DFT results

| Formula | Symmetry | Theory | Result |
|---|---|---|---|
| LiMgPdSn-type CoFeMnSi | - | r²SCAN | E_f -0.32 eV atom⁻¹ |
| PdTi6Sb2 | P-62m, #189 | PET-OMAD-S (machine-learned potential) | average volume per atom 17.5 Å^3/atom |